DFT results

trigonal CaH2CdO2Cl2 [P3m1, no. 156]
functional: DD-RSH-CAM
computed band gap: 6.71 eV

trigonal Ti2Os [P-3m1, no. 164]
functional: r2SCAN
formation energy: -0.57 eV/atom

hexagonal Ba2Zn2SiGe [P-6m2, no. 187]
functional: PBEsol+D3
density of states within about 0.2 eV of the Fermi level: 0.338 states/eV per atom

tetragonal Ba3Sr [I4/mmm, no. 139]
functional: LDA
computed band gap: 0.00 eV